| Formula | Case | Functional | Remark | Result |
|---|---|---|---|---|
| reaction Rh(EtCp)(chd)* + O* → Rh(cyclo[CH2CHCHCHCHCH])(EtCp)* + OH* on Rh(111) | chd: 1,3-cyclohexadiene | harmonic transition-state theory on r2SCAN+rVV10//rev-vdW-DF2 | the same calculation in rev-vdW-DF2 missed its lab check on barriers; an adsorbate's ring lies on the surface, and has nearly left its metal; the slab's lower magnetic state isn't used | log10 kb (s⁻¹ per site, unit coverages) at 300 °C -16.8 |
| decomposition of the BBr adsorbate to B and Br adatoms on molybdenum (111) | - | harmonic transition-state theory on optB88-vdW//rev-vdW-DF2 | the same calculation in rev-vdW-DF2 missed its lab check on barriers; no saddle, as the path falls straight to the products; a reactant or product has no intact minimum | log10 kb (s⁻¹ per site, unit coverages) at 300 °C -32.6 |
| reaction SiH3Cl* → SiH2Cl* + H* on Si-terminated MnP-type RhSi(011) (axes b < a < c) precovered with 4.4 CH2CHCH2 per nm² | in-plane cell area 1.58 nm² | harmonic transition-state theory on optB88-vdW//rev-vdW-DF2 | the same calculation in rev-vdW-DF2 missed its lab check on clean surfaces' barriers; the layer rearranges into a higher form than its reference, and a lower one may exist; DFT didn't follow the whole path | log10 kb (s⁻¹ per site, unit coverages) at 300 °C 1.2; log10 of the probability of reaction per impinging gas molecule at 300 °C, provided the layer does not block it -7.7 |
| Al(N(CH₃)₂)2(Cp)* → Al(N(CH₃)₂)2* + (Cp)* on the Al/Ru-terminated RuAl(110) surface | - | harmonic transition-state theory on r2SCAN+rVV10//rev-vdW-DF2 | the same calculation in rev-vdW-DF2 missed its lab check on barriers; the slab's lower magnetic state isn't used | log10 kb (s⁻¹ per site, unit coverages) at 300 °C 7.2; log10 of the fraction of gas-phase collisions with the surface that lead to reaction at 300 °C 0.0 |
| I elimination from SiI₃N(C(CH₃)(NCH(CH₃)₂))(CH(CH₃)₂)* on Ni/Si-terminated NiSi(010), lattice axes ordered b < a < c, yielding SiI₂N(C(CH₃)(NCH(CH₃)₂))(CH(CH₃)₂)* + I* | - | harmonic transition-state theory on rev-vdW-DF2 | this method missed its lab check on barriers; the surface itself rearranges | log10 kb (s⁻¹ per site, unit coverages) at 300 °C -8.6; log10 of the fraction of gas-phase collisions with the surface that lead to reaction at 300 °C -0.9 |
| reaction Ru(PhEt)(chd)* + O* → Ru(cyclo[C(CHCH3)CHCHCHCHCH])(chd)* + OH* on Ru(10-11) | PhEt: ethylbenzene, chd: 1,3-cyclohexadiene | harmonic transition-state theory on optB88-vdW//rev-vdW-DF2 | the same calculation in rev-vdW-DF2 missed its lab check on barriers; an adsorbate's ring lies on the surface, and has nearly left its metal | log10 kb (s⁻¹ per site, unit coverages) at 300 °C -24.0 |
| TiSi₂(111) surface reaction SiHCl₃* → SiHCl₂* + Cl* (C54 structure, Si-terminated slab, 5.9 at./nm² of preadsorbed I) | in-plane cell area 1.36 nm² | harmonic transition-state theory on optB88-vdW//rev-vdW-DF2 | the same calculation in rev-vdW-DF2 missed its lab check on clean surfaces' barriers; the surface itself rearranges; an adsorbed state may be short-lived; the layer has a lower arrangement that the search missed; only an estimate, as no saddle converged | log10 kb (s⁻¹ per site, unit coverages) at 300 °C -1.2 |
| surface reaction HI(ads) → H(ads) + I(ads) on tetragonal WSi₂(112) (Si-terminated, Cl precoverage 4.8 nm⁻²) | in-plane cell area 1.24 nm² | harmonic transition-state theory on rev-vdW-DF2 | this method missed its lab check on clean surfaces' barriers; the surface itself rearranges; the layer rearranges into a higher form than its reference, and a lower one may exist | log10 kb (s⁻¹ per site, unit coverages) at 300 °C 2.6 |
| HI* → H* + I* step on Si-terminated NbSi₂(101̄2) carrying a preadsorbed silicon density of 9.8 per nm² | in-plane cell area 1.53 nm² | harmonic transition-state theory on optB88-vdW//rev-vdW-DF2 | the same calculation in rev-vdW-DF2 missed its lab check on clean surfaces' barriers; no saddle, as the path falls straight to the products | log10 kb (s⁻¹ per site, unit coverages) at 300 °C -0.5; log10 of the fraction of gas-phase collisions with the surface that lead to reaction at 300 °C 0.0 |
| dissociation of adsorbed SiH₃CH₃ into adsorbed CH₃ and SiH₃ on the Si-terminated (112) surface of tetragonal MoSi₂ carrying 8.1 Cl atoms per nm² | in-plane cell area 1.24 nm² | harmonic transition-state theory on RPBE//rev-vdW-DF2 | the surface itself rearranges; the layer rearranges into a higher form than its reference, and a lower one may exist; the layer has a lower arrangement that the search missed; may include a further rebuilding of the surface | log10 kb (s⁻¹ per site, unit coverages) at 300 °C -4.9 |
| SiH₂I₂* → SiH₂I* + I* on Co/Si-terminated CoSi(100) with 3.4 preadsorbed CH₂CHCH₂ per nm² | in-plane cell area 1.17 nm² | harmonic transition-state theory on rev-vdW-DF2 | this method missed its lab check on clean surfaces' barriers; the layer rearranges into a higher form than its reference, and a lower one may exist; the barrier may be too high, as the path starts above the reactants' lowest state | log10 kb (s⁻¹ per site, unit coverages) at 300 °C -1.6 |
| Ir(cyclo-C(CH₂)CHCHCHCH)* → Ir* + cyclo-C(CH₂)CHCHCHCH* on Ir(100) | - | harmonic transition-state theory on optB88-vdW//rev-vdW-DF2 | the same calculation in rev-vdW-DF2 missed its lab check on barriers | log10 kb (s⁻¹ per site, unit coverages) at 300 °C 0.3 |